First-principles data

NaLa2RbTe4 (#10) was studied in DFT-PBEsol (remark: doubtful), where its average electron effective mass equals 0.53 m_e.
KGaSnSeS3 (#1) was studied in HSEsol, where its average electron effective mass equals 0.40 m_e.
titanium orthosilicate (TiSiO4) (#30) was studied in r²SCAN+D3(BJ)-ATM, where its average electron effective mass equals 2.40 m_e.
RbNaPtH2 (#160) was studied in EV93, where its average electron effective mass equals 0.57 m_e.